Calculated properties

## Cs2K2OsO4(010) surface (C2/m), film 9.6 angstroms in thickness
HISS results
ionization potential: 3.86 eV

## Ga6Te4SeS (Cm), 2D sheet, layer number N = 1
HSE06+D3(BJ) results
remark: doubtful
ionization potential: 5.73 eV

## Sn2S3Te (C2/m), 2D sheet, 2-layer stack
HSE06+D3 results
ionization potential: 6.36 eV

## MnPt2Se6, neutral Pt monovacancy in a sheet, supercell of 27 atoms
PBEsol results
remark: doubtful
ionization potential: 5.13 eV

## ZrP2O7(001) surface (Pnnm), film 10.9 angstroms in thickness
LDA results
ionization potential: 8.39 eV

## In2Ga4Te3S3, sheet
LDA results
remark: doubtful
ionization potential: 5.68 eV

## Sr4PbSe5(100) surface (I4/m), film 9.8 angstroms in thickness
PBEsol+D3 results
ionization potential: 4.13 eV

## Sn6SSe5 (C2/m), (010) surface, 12.6 Å film
HSE06 results
ionization potential: 4.78 eV